Task: estimate the r²SCAN result for CaCu3Ga2Ru2O12 (C2/m).
Answer: second-order elastic constant C46 -2.3 GPa

Task: estimate the r²SCAN result for Sc5PS5 (C2/m).
Answer: second-order elastic constant C44 47.2 GPa, second-order elastic constant C55 71.7 GPa, second-order elastic constant C66 49.0 GPa, second-order elastic constant C15 -15.5 GPa, second-order elastic constant C25 2.1 GPa and second-order elastic constant C35 18.0 GPa

Task: estimate the r²SCAN+rVV10 result for La₄BiTe₇ (P4̄m2, #115).
Answer: second-order elastic constant C11 96.1 GPa, second-order elastic constant C12 56.0 GPa, second-order elastic constant C13 30.4 GPa, second-order elastic constant C33 102 GPa, second-order elastic constant C44 27.7 GPa and second-order elastic constant C66 40.1 GPa

Task: estimate the r²SCAN+U result for ZrVO₄ (C2/m, #12).
Answer: second-order elastic constant C44 39.6 GPa, second-order elastic constant C55 38.2 GPa, second-order elastic constant C66 28.1 GPa, second-order elastic constant C15 -5.9 GPa, second-order elastic constant C25 -20.0 GPa and second-order elastic constant C35 -29.9 GPa